DFT results

When a (1 1 2) slab of orthorhombic Sr₂ZnF₆ [No. 64] (terminated by F (out of SrF₂), with F and Sr beneath, from the bulk band edges) is calculated with r2SCAN, the CBM depth below vacuum is 1.63 eV. We ran HSE06 on a (101̄0) slab of hexagonal CaAgSb [No. 186] (AgSb-terminated, with 2 Ca beneath, from the bulk band edges) and found that its CBM depth below vacuum is 3.62 eV. When a (1 0 0) slab of filled skutterudite Co₄SnSb₁₂ (terminated by 2 Sb, with 2 Sb and 4 Co beneath and, on the other side, SnSb₄-terminated, with 2 Sb beneath) is calculated with r2SCAN, the avg. surface energy γ_s is 0.71 J/m² and the half the trace of the mean surface stress tensor (tensile positive) is 1.0 N/m. When the (111) surface of Mg2RuH6 [Fm-3m] (ending in MgH3 over Ru, from the bulk band edges) is calculated with HSE06, the E_vac − E_VBM is 6.40 eV. When a Mo_As center in NASICON-type NaHf₂(AsO₄)₃ is calculated with HSE06, the charge-state transition level (+1/0) referenced to the VBM is 4.01 eV, the charge-state transition level (+1/0) under the CBM is 2.18 eV, the charge-state transition level (0/-1) referenced to the VBM is 4.93 eV and the charge-state transition level (0/-1) under the CBM is 1.26 eV. We ran r2SCAN with HSE06 band edges on Ca4SiN4 [P21/c] and found that its Fermi-level limit for hole doping measured upward from the top of the valence band is 0.50 eV and its n-type pinning energy below the conduction band minimum is -0.72 eV. When an Al_Be center in orthorhombic ZnBe₂S₃ [No. 43] (8a (0, 0, 0.5), allowed μ_i giving the lowest defect ΔH_f) is calculated with r2SCAN with HSE06 band edges (remark: further charges may be stable), the defect formation energy of the +1 charge state for E_F at the valence band edge is -2.06 eV, the defect formation energy of the -1 charge state for E_F at the valence band edge is 5.77 eV and the defect formation energy of the -2 charge state for E_F at the valence band edge is 10.64 eV. We ran r2SCAN on NiAs-type nickel(II) telluride [No. 194] and found that its net magnetization is 0.00 μ_B/atom. We ran HSE06 on a (1 0 0) slab of orthorhombic BiSbO₃ [No. 58] (Bi-terminated, with Sb beneath, from the bulk band edges) and found that its E_vac − E_VBM is 5.43 eV. When the (101) surface of Y6RhTe2 [Pnma] (ending in Y over 2 Y) is calculated with r2SCAN+rVV10, the displacement of surface yttrium atoms away from the middle of the slab is -0.09 Å. We ran r2SCAN on a (1 0 0) slab of orthorhombic scandium monosilicide [No. 62] (Sc-terminated, with Si beneath) and found that its displacement of surface scandium atoms away from the middle of the slab is -0.27 Å. We ran r2SCAN on La2ZrS5 [Pnma] and found that its minimum Zr–S interatomic distance is 2.57 Å and its minimum La–S interatomic distance is 2.91 Å. When a Hᵢ center in antiperovskite Na₃OCl is calculated with HSE06, the charge-state transition level (+1/-1) referenced to the VBM is 3.25 eV and the charge-state transition level (+1/-1) under the CBM is 0.33 eV. We ran HSE06 on a Se_P center in gallium(III) phosphide and found that its total magnetization for charge state q = +1 is 0 Bohr magnetons. When a Nb_C center in 4H-silicon carbide (on the 2a site, fractional coordinates 0, 0, 0.19) is calculated with r2SCAN with HSE06 band edges, the unpaired-electron count n_unp at a net charge of +2 is 1, the unpaired-electron count n_unp at a net charge of +1 is 0.00, the unpaired-electron count n_unp at a net charge of 0 is 1 and the unpaired-electron count n_unp at a net charge of -1 is 0.00. We ran r2SCAN with HSE06 band edges on Al on Ge's site in K2Ge(IO3)6 [R-3] and found that its charge-state transition level (0/-1) referenced to the VBM is 0.86 eV and its charge-state transition level (0/-1) under the CBM is 3.66 eV.